Calculated properties

praseodymium holmium oxide Pr3HoO6 in Ia-3, no. 206
functional: DFT-r2SCAN
formation energy: -3.65 eV per atom

Hf6C5O in C2/m, (131) surface
functional: RPBE
remark: on (131), with the saddle 0.28 eV below the gas
barrier to splitting gaseous H2O in RPBE: 0.00 eV